Computed values

r²SCAN+D4 run on hcp holmium (P63/mmc) (remark: 4f moments left out) finished: spin moment of Ho = 0.34 μB [lab value: ordered moment 9.5 μB (hexagonal, for Ho, neutron diffraction)]